Calculated properties

Os migration by the interstitial mechanism in Ta2N (P-31m) was studied in r²SCAN, where its net atomic charge of Os from Bader analysis, lowest-energy state equals -1.86 e, its Os magnetic moment in the lowest-energy configuration equals 0 μB, its defect relaxation volume in the ground state equals 20.8 Å³ and its minimum Os-Ta distance in the ground state equals 2.30 angstrom.

A Si-site vacancy in zirconium silicate (#141) (total spin moment of 2 μB in the 0 charge state and 1 μB in the -1 charge state) was studied in r²SCAN (remark: the same atoms are lower as another defect; such values missed their lab check), where its luminescence band width at 0 K for capture of an electron by the defect with charge 0 equals 0.63 eV.

The reaction 1/2 I2(g) → I(surface) on I-covered Ge(100) at 4.7 I atoms/nm², starting from the clean p(2×2) buckled-dimer surface (periodic surface cell, 1.28 nm² in area) was studied in RPBE//r²SCAN+rVV10 (remark: r2SCAN+rVV10 missed its lab check on metals), where its mean differential reaction energy over the range from zero to this coverage equals -1.07 eV and its average reaction energy from 3.1 per nm² to this coverage equals -0.89 eV.

Within r²SCAN, an O atom (bonded to 4 In; 3.58 Å from the defect) at interstitial H (charge +1; as a hydroxyl; nearest metals In at 2.8 Å, In at 2.9 Å, In at 2.9 Å, In at 3.0 Å and In at 3.0 Å) in amorphous InGaZnO_x (In/Ga/Zn molar ratio 10/1/1) (remark: not checked against measurements; a learned potential made the glass; includes a lasting rearrangement of the glass; without the cell's charged background, about 0.2 eV higher per unit of positive charge; with the core hole its sign may differ) is found to have an O 1s binding energy shift in the initial-state approximation, relative to the O mean in the pristine film of 0.23 eV and a defect-induced initial-state shift in the O 1s binding energy of the same atom of 0.01 eV.

Within r²SCAN + harmonic transition-state theory, a Si₂Ge-back-bonded Ge dangling bond near the interface of SiO₂ with strain-free Si₀.₂₅Ge₀.₇₅(001) (1.4 Å into the Si0.25Ge0.75 from interface 1, total charge 0, reaction: Ge• + NH3 → Ge-NH2 + H) (remark: one path at one site in one model; the released atom ends up bonded, not free; an end point may not be fully relaxed; the products have a lower arrangement; only H's modes are counted; no tunnelling; not checked against measurements) is found to have a kinetic isotope effect on the reverse rate constant, kH/kD, at 125 °C of 2.4 and a kinetic isotope effect on the reverse rate constant, kH/kD, at 400 °C of 1.8.

Within LAK on r²SCAN geometries, an O atom (bonded to 3 Ga; 2.88 Å from the defect) at an O vacancy (charge +2; the missing O was bonded to 3 Ga; nearest metals Ga at 1.4 Å, Ga at 2.2 Å, Ga at 2.4 Å, Ga at 3.4 Å and Ga at 3.5 Å) in amorphous In-Ga-O with In:Ga = 1:5 (remark: such values missed their lab check; a learned potential made the glass; the structure isn't a minimum in HSE06; includes a lasting rearrangement of the glass) is found to have a ¹⁷O quadrupole coupling constant (C_Q) of 4.08 MHz.

Within PBE0-D3(BJ)//ωB97X-D3(BJ), the homogeneous gas-phase protolytic reaction between W(OH)₃Cl₂ and H₂O producing W(OH)₄Cl and HCl (remark: the same calculation in ωB97M-V missed its lab check on transition metals' reaction enthalpies; strong spin-orbit coupling is left out) is found to have a heat of reaction ΔH at 298 K of 17.2 kJ/mol.

An O atom (bonded to 1 N at 1.26 Å and 1 Al at 1.94 Å with an angle of 122°; bonded to the added N; 5.4 Å into the amorphous Al2O3 from the other interface) at an O vacancy with added N (charge +5; 5.0 Å into the amorphous Al2O3 from the interface) in a stack of amorphous Al2O3 on amorphous InGa3Zn2O8 was studied in HSE (remark: one small model of the interface; includes a wider rearrangement of the stack; atoms move off their sites), where its ground-state IAO charge of O equals -0.38 e.

The recoil ejection of OH from the surface of (1̄11) facet of monoclinic HfO₂ with an added HBr loading of 0.8 per nm² on the formerly bare surface (center-of-mass impulse on OH along the outward normal, with its O atom 1.11 Å below the highest atom and 2 O-Hf bonds to the substrate, cell area 1.31 nm², T = 0 K) was studied in RPBE on r²SCAN geometries (remark: not checked against measurements), where its E_removal (neutral OH to infinite separation, unrelaxed) equals 5.83 eV.

Within r²SCAN, S segregated at the Σ9 (114)[11̄0] symmetric tilt grain boundary in bcc W (replacing the most tightly squeezed tungsten atom, one solute atom for every 0.85 nm²) (remark: this method missed its lab check) is found to have an E_seg vs. substitutional solute in bulk W (E_seg < 0: segregation favored) of -2.58 eV.

An H atom (neighbours Ga at 1.63 Å (which has 3 O), In at 1.96 Å (4 O); nearest O at 2.59 and 2.60 Å) at interstitial H (charge -1; as H on metal; nearest metals Ga at 1.6 Å, In at 2.0 Å, Zn at 3.0 Å, Ga at 3.1 Å and In at 3.5 Å) in amorphous In-Ga-Zn oxide (In:Ga:Zn = 2:3:1) was studied in LAK on r²SCAN geometries (remark: such values missed their lab check, which had only other elements; a learned potential made the glass; usually not the lowest form at this charge; includes a lasting rearrangement of the glass), where its nuclear quadrupole coupling constant C_Q of ²H equals 0.073 MHz and its quadrupolar asymmetry parameter ηQ equals 0.31.

Within G0W0@ωB97X-D3(BJ)//ωB97X-D3(BJ), gaseous GaH(NMe2)2 (name: bis(dimethylamido)hydridogallium) (remark: not checked against measurements) is found to have an electron binding energy of occupied level 14, numbered downward from the highest with degenerate levels taken together of 22.6 eV, an electron binding energy of occupied level 15, numbered downward from the highest with degenerate levels taken together of 22.8 eV, an electron binding energy of occupied level 16, numbered downward from the highest with degenerate levels taken together of 25.5 eV and an electron binding energy of occupied level 17, numbered downward from the highest with degenerate levels taken together of 27.4 eV.

Within harmonic transition-state theory on RPBE//rev-vdW-DF2, AlI₃* → AlI₂* + I* on Cl-precovered, Al-terminated Al₃Ta(110) (8.6 Cl/nm²) (slab area 1.4 × 10⁻¹⁴ cm² per cell) (remark: the surface itself rearranges; the layer rearranges into a lower form than its reference; the layer has a lower arrangement that the search missed; counts from the reactant's rearranged layer; may include a further rebuilding of the surface; may be too fast, as any rise to the separated fragments isn't counted; the reactant is unbound in this method, so this means little) is found to have a 200 °C forward rate constant, log10(k/s⁻¹) of -2.3, a 300 °C forward rate constant, log10(k/s⁻¹) of 0.3 and a 400 °C forward rate constant, log10(k/s⁻¹) of 2.1.

Within LAK on r²SCAN geometries, a Zn atom (bonded to 4 O; 3.89 Å from the defect) at interstitial H (charge -1; as a hydroxyl; nearest metals Zn at 2.4 Å, In at 2.6 Å, In at 2.7 Å, Ga at 2.9 Å and Zn at 2.9 Å) in amorphous InGaZnO_x (In/Ga/Zn molar ratio 1/1/2) (remark: such values missed their lab check; a learned potential made the glass; it may ionize in a larger cell; metals trap two of the electrons, and in HSE06 such forms are almost never as stable as charge +1; includes a lasting rearrangement of the glass) is found to have a C_Q(⁶⁷Zn) of -28.7 MHz.

Within rev-vdW-DF2, the reaction Ru(EtCp)(dmpd)* → Ru(CH3C(CH)CHC(CH2)CH3)(EtCp)* + H* on Ru(0001) precovered with 7.5 CO per nm² (1.59 nm² cell, dmpd: 2,4-dimethylpentadienyl) is found to have a breaking C-H bond distance at the TS of 1.53 angstrom, a ν‡ (magnitude of the imaginary frequency, fixed slab) of 1000 cm⁻¹, a net charge on the adsorbate at the saddle point (Bader partitioning) of 0.38 e and a zero-point energy correction to the forward activation energy of -0.13 eV.

the reaction TaCp2(NH)* → TaCp2* + NH* on N-terminated ε-TaN(10-11) was studied in optB88-vdW//rev-vdW-DF2 (remark: the same calculation in rev-vdW-DF2 missed its lab check), where its activation barrier relative to the adsorbed reactant equals 0.84 eV.

A substitutional Ni impurity at the Al site in alpha-alumina (charge 0, spin 1/2, about C1 symmetry, nucleus: O with 1 Ni at 1.87 Å and 3 Al at 1.87 to 2.00 Å, 1.87 Å from the atom with the most spin) was studied in DD-PBE0 on HSE06 geometries, where its isotropic hyperfine interaction with the oxygen-17 nucleus equals 2.75 MHz, its ¹⁷O dipolar hyperfine coupling T (A∥ = a_iso + 2T) equals 6.19 MHz, its CQ(¹⁷O) equals -5.66 MHz and its spin-up minus spin-down electron count in the atom's Voronoi cell equals -0.046 electrons.

Within r²SCAN molecular dynamics, the recoil ejection of OSiF3 from the surface of α-cristobalite SiO2(101) with 4.9 F per nm², then modified (O replaced by 2 F: 3.7 per nm²) (1.63 nm² cell, 0 K, one simulation of a 13.1 eV kick along the outward normal to the whole OSiF₃ unit, which is anchored by 1 O-Si bond and whose O sits 2.54 Å below the top atom) is found to have a peak restoring force on the OSiF₃ group of 5.88 eV/Å, a height gain of the OSiF₃ at peak restoring force of 1.27 angstrom, an ejection angle from the surface normal as the OSiF₃ clears the surface of 23 degrees, an E∥ of OSiF₃ as it clears the surface of 0.27 eV, a rovibrational kinetic energy of OSiF₃ as it clears the surface of 0.23 eV and an instantaneous kinetic energy of the substrate atoms as the OSiF₃ breaks clear of 2.69 eV.

Within PBEsol on HSE06 geometries, O on P's site next to Si on In's site in zinc-blende InP (F-43m) (charge +1, spin 1/2, about Cs symmetry, nucleus: In with 4 P at 2.55 to 2.58 Å, 4.17 Å from the atom with the most spin, mean of 2 alike) (remark: this charge is never the stable one) is found to have a spin-up minus spin-down electron count in the atom's Voronoi cell of 0.008 electrons.

Within LAK on r²SCAN geometries, an In atom (bonded to 6 O; to 5 O without the defect; 2.55 Å from the defect) at interstitial H (charge -1; as a hydroxyl; nearest metals Ga at 2.4 Å, In at 2.5 Å, In at 2.6 Å, Ga at 2.6 Å and Ga at 2.8 Å) in amorphous In-Ga oxide (In:Ga = 1:1) (remark: such values missed their lab check, which had only other elements; a learned potential made the glass; it may ionize in a larger cell; metals trap two of the electrons, and in HSE06 such forms are almost never as stable as charge +1; includes a lasting rearrangement of the glass) is found to have a C_Q(¹¹⁵In) of 165 MHz.

Within HSE06 (partly with r²SCAN force constants) + T-matrix and Boltzmann transport, a substitutional Mg impurity at the C site in 3C-silicon carbide (#216) (within the RTA at T = 300 K, neutral vacancy-interstitial-type complex with magnesium off-center, concentration 1x10^20 cm^-3) (remark: the same calculation in r2SCAN missed its lab check; may not be converged in the phonon mesh; from a small supercell, whose images affect the defect strongly) is found to have a 50% accumulation frequency of the lattice thermal conductivity of 1.9 THz and a Λph at 50% cumulative κph of 3900 nm.

An Al atom (bonded to 5 O at 1.81 to 2.00 Å; 2.7 Å from the defect's centre; 0.2 Å into the amorphous Al2O3 from the interface) at an O vacancy (charge +2; 0.5 Å into the amorphous HfO2 from the interface) in a stack of amorphous HfO₂/amorphous Al₂O₃ heterostructure was studied in r²SCAN ΔSCF on HSE06 geometries (remark: atoms' shifts narrowly missed their lab check; one small model of the interface; includes a wider rearrangement of the stack; atoms move off their sites; the frozen core made Al's shifts 12% off in test molecules), where its ΔBE (Al 2p, same atom, with defect minus without) equals 0.20 eV.

A surface Si atom (bonded to 4 Co and 2 Si, and to Ti of the adsorbate; 1.4 Å below the adsorbate-free surface's top heavy atom) beside reacted TiI4 (split into I3Ti (on Co and Si) and I (on Co and Si)) on Si-terminated bare CoSi₂(111) surface (outermost trilayer Si-Co-Si) (areal coverage of 0.91 per square nanometer) was studied in r²SCAN+rVV10 (remark: other products may be lower), where its min. Si-Co bond distance equals 2.23 angstrom, its longest Si–Co bond length equals 2.39 angstrom, its shortest Si–Si bond equals 2.59 angstrom, its maximum Si–Si bond length equals 2.61 angstrom and its Si–Ti(ads) bond length equals 2.68 angstrom.

Ge on Al's site next to O on N's site in wurtzite AlN (P63mc) (charge -1, spin 1/2, about C1 symmetry, nucleus: N with 3 Al at 1.82 to 1.84 Å, 2.33 Å from the atom with the most spin) was studied in HSE (remark: this charge is never the stable one), where its ¹⁴N principal hyperfine coupling constant (smallest in magnitude) equals 54.8 MHz, its intermediate-magnitude principal value of the ¹⁴N hyperfine tensor equals 54.8 MHz, its ¹⁴N hyperfine A-tensor eigenvalue with the largest absolute value equals 71.8 MHz and its core-polarization contribution to the ¹⁴N isotropic hyperfine coupling constant equals -4.82 MHz.

An F atom (in C2F2; bonded to C; F-C 1.35 Å) of reacted hexafluorobutadiene (split into C2F3 (on N and Si), C2F2 (on N and Si) and F (on Si)) on β-Si₃N₄ (0001) surface without adsorbates (areal coverage of 0.67 per square nanometer) was studied in PBEsol ΔSCF on r²SCAN+rVV10 geometries (remark: its lab check passed, but had no case like this; the surface is metastable, as it has a lower form; other products may be lower), where its binding energy Eb of the fluorine 1s level with respect to the vacuum level of the surface without adsorbates (calibrated to one measured line) equals 692.11 eV.

Within LDA, polar o-Hf₀.₅Zr₀.₅O₂ with 3.12% of the cations replaced by Ba and 1.56% of the O sites left vacant as compensation (epitaxially strained to the (111) plane of the polar phase at +1% biaxial strain, in its own lowest-energy orientation, single Zr₁₆Hf₁₅BaO₆₃ SQS) (remark: not checked against measurements) is found to have an energy above the polar Pca2_1 film of 0.0 meV per formula unit.

Within optB88-vdW//rev-vdW-DF2, CH₃CH₂OH(ads) → CH₂CH₂OH(ads) + H(ads) on MeCp-covered Ir(111) (1.9 MeCp/nm²) (slab area 1.61 × 10⁻¹⁴ cm² per cell) (remark: the same calculation in rev-vdW-DF2 missed its lab check on clean surfaces' barriers; it binds differently on the clean surface; the clean surface's cell may differ in width) is found to have a ΔEa,app (covered − clean), with gas-phase reference states of 0.32 eV.

An ordered monolayer of the carboxylic acid C12H24O3 (R-COOH → RCOO* + H*, R = 11-hydroxyundecyl, H* on a surface anion) on bare anatase TiO2(101) (3.45 molecules per nm², 2 per cell) was studied in BEEF-vdW on rev-vdW-DF2 geometries (remark: not checked against measurements), where its grafting energy per molecule from the vapour onto the ungrafted surface (favourable when negative) equals -1.74 eV.

A complex of a substitutional Sn impurity at the Ga site and interstitial F in wurtzite gallium nitride (#186) (most stable configuration of each charge state) was studied in DD-r²SCAN (remark: not checked against measurements), where its E(0/+) - E_VBM equals 0.44 eV, its pressure coefficient of ε(+1/0) − EV equals -20 meV/GPa and its ∂(E_CBM − ε(+1/0))/∂P equals 57 meV/GPa.

Within r²SCAN, a Si dangling bond (backed by two Si and one O) with added H near the interface of SiO2 on Si0.75Ge0.25(001) strained to Si (0.8 Å into the Si0.75Ge0.25 from interface 2) (remark: one site in one model; shallow levels aren't counted; a lower structure may be missing) is found to have a charge state with the lowest formation energy at every Fermi level in the Si₀.₇₅Ge₀.₂₅ gap of 0.00 e.

Within r²SCAN+rVV10, a free-standing h-BN monolayer with one N vacancy and one H atom on its surface (where it lands from above, the relaxed defect's two sides differing and one being called the upper) is found to have a guest harmonic frequency ω (highest mode, sheet held rigid) of 2455 cm⁻¹, a 2nd highest guest harmonic frequency in the rigid-sheet approximation of 1053 cm⁻¹ and a wavenumber of the guest's 3rd highest vibration in the harmonic approximation (sheet immobilized) of 824 cm⁻¹.

the reactant complex of the gas-phase abstraction Rh(EtCp)(CO)2 + F → Rh(cyclo[C(CHCH3)CHCHCHCH])(CO)2 + HF (multiplicity = 2) was studied in PW6B95-D3(BJ)//ωB97X-D3(BJ) (remark: not checked against measurements), where its enthalpy at 298 K with respect to the infinitely separated reactants equals -194.0 kJ/mol.